We ran r²SCAN0, of the electrons alone, at long wavelengths on SrAl4O7 in C2/c and found that its double refraction is 0.031 and its refractive index is 1.588. Experiment gives SrAl4O7 (C2/c) a refractive index of 1.623 (at 589 nm, middle principal value).
When MoB3 in No. 166 is calculated with r2SCAN, the rigidity modulus is 234 GPa and the E-modulus is 550 GPa.
When PtGaGe in No. 216 is calculated with r²SCAN, for the best-conducting or the mean polarisation (remark: above a zero of ε1 at 4.95 eV that is too damped to count), the ħω_p of the lowest plasmon (most conductive polarisation or polarisation average) is 15.60 eV.
We ran r²SCAN+rVV10 on TlRhTe2 in No. 166 and found that its rigidity modulus is 23 GPa and its E-modulus is 59 GPa.